Formula  Case  Method  Remark  Jump length across the barrier [Å]  max. net displacement of a matrix atom in the diffusion jump [Å]  Activation energy for that single hop out of the shallower well (coarser computational settings) [eV]  Single-hop migration barrier from the deeper site (coarser settings) [eV]
a-C:H network whose H atomic fraction is 36% (represented by C96H54)  one H2O molecule, at the bottleneck of a single glass model, 26-ring of C atoms, centered 1.39 Å from the nearest atom of the undeformed glass, closest gas–glass pair H–H at 1.83 Å  r2SCAN+rVV10  the glass is a bond-switching model; for the intact gas, which may also react with the glass  7.2  0.2  1.86  1.94
fluorosilicate glass (SiOF) with 7% F (modelled as Si36F8O68)  one HCl molecule, at one cell's bottleneck, in a ring of 11 Si and 11 O atoms, centred 1.74 Å from the nearest atom of the undisturbed glass, closest contact H to O 1.82 Å  r2SCAN+rVV10  the glass is a bond-switching model  2.7  1.6  0.24  0.32
amorphous SiBCN with 8% H (modelled as Si28B24N54C8H10)  one Ne atom, at one cell's bottleneck, in a ring of 6 Si, 3 B, 2 C and 7 N atoms, centred 1.53 Å from the nearest atom of the undisturbed glass, closest contact Ne to H 1.89 Å  r2SCAN+rVV10  the glass is a bond-switching model  8.1  0.0  0.52  0.53
OSG (SiCOH) with one methyl group per Si atom (modeled as Si22C22O33H66)  one CO molecule, at the bottleneck of one simulation cell, centered 1.5 Å from the nearest atom of the unperturbed glass, shortest guest–host contact O···H 2.38 Å  r2SCAN+rVV10  the glass is a bond-switching model  6.1  1.5  0.31  0.64
amorphous SiO2 structure of typical density obtained via bond-switching moves  one N2 molecule, diffusion bottleneck of a single cell, in an Si7O7 ring, centered 2.38 Å from the closest atom of the guest-free glass, closest contact d(N–O) = 2.55 Å  r2SCAN+rVV10  the glass is a bond-switching model  6.5  0.2  0.55  0.84
organosilicate glass (SiCOH) with CH3/Si = 2/3 (Si27C18O45H54 model)  one Xe atom, at the bottleneck of one simulation cell, centered 1.86 Å from the nearest atom of the unperturbed glass, shortest guest–host contact Xe···H 3.00 Å  r2SCAN+rVV10  the glass is a bond-switching model; one of the path's saddles is unconfirmed, so the barrier may be too low; a lower path may be missing  6.9  2.9  0.65  0.70
amorphous SiO2 network averaging 1/6 OH group per Si atom (model stoichiometry Si36O75H6)  one CO2 molecule, at the bottleneck of one simulation cell, centered 0.7 Å from the nearest atom of the unperturbed glass, shortest guest–host contact O···H 1.97 Å  r2SCAN+rVV10  the glass is a bond-switching model; a lower path may be missing  1.5  1.3  0.02  0.26
amorphous phase of ZrO2  one Ne atom, at the bottleneck of one simulation cell, centered 1.49 Å from the nearest atom of the unperturbed glass, shortest guest–host contact Ne···O 2.19 Å  r2SCAN+rVV10  a learned potential made the glass; bonds of the glass change  1.0  1.1  0.08  0.30